Simulation summary

SiO2 on Si(001) under 1.5% biaxial tension, Si atom (bonded to 4 O at 1.61 to 1.63 Å; 1.1 Å into the amorphous SiO2 from the interface) in a stack; PBEsol ΔSCF on HSE06 geometries (remark: atoms' shifts narrowly missed their lab check; one small model of the interface; the frozen core made Si's shifts 12% too large in test molecules; includes this model's interface dipole); core-level Si 2p binding-energy shift (relative to the mean line inside the Si): 3.46 eV; initial-state part of the Si 2p shift (relative to the mean line inside the Si): 1.60 eV; final-state (screening) part of the Si 2p shift (relative to the mean line inside the Si): 1.86 eV